Simulation summary

Within r²SCAN, RbPoF5 in I4mm is found to have a ΔE_f of -2.48 eV/atom. Within r²SCAN, B1 columbium carbide is found to have a mass per unit volume of 7.74 g/cc, an E_coh per atom of 7.66 eV/atom and a D(E_F) of 0.35 per eV per atom. In the lab, NbC (Fm-3m) shows a density of 7.82 g/cm³ (face-centred cubic) and a cohesive energy of 8.16 eV per atom (NaCl type). Within r²SCAN, potassium hexafluororuthenate(V) in R-3m, #166 is found to have a magnetic moment of 0.00 Bohr magnetons per atom. Rb2Ag2SiS4 in Fddd, #70 was studied in r2SCAN+rVV10, where its mass per unit volume equals 3.93 g/cc, its signed distance to the hull of all other phases (positive above) equals -1 meV/atom and its E_coh per atom equals 3.71 eV/atom.